First-principles data

With HSE06, we obtain for MgCd2Te3 [#9] a calculated E_gap of 2.09 eV.
With r2SCAN, we obtain for PbSiGe2 [#25] (on the lattice of SnSiGe2) a calculated E_gap of 0.00 eV.